## BiSc<sub>4</sub>Se<sub>2</sub> (#63), (023)-oriented surface
r²SCAN results
E<sub>vac</sub> − E<sub>F</sub>: 3.07 eV